Calculated properties

orthorhombic Sn₃Ge (space group Pna2₁) (temperature: 300, bands: hse06, doping: 20) was studied in Boltzmann transport at a constant relaxation time (r²SCAN's bands fitted to HSE06's, with spin-orbit coupling), where its p-type Seebeck coefficient S (CRTA, p = 10²⁰ cm⁻³, T = 300 K) equals 62 uV/K, its inertial (conductivity) effective mass at 300 K with 10²⁰ holes/cm³ equals 0.44 m_e and its complexity factor N_v*K* at a hole doping level of 10²⁰ cm⁻³ and T = 300 K equals 1.1.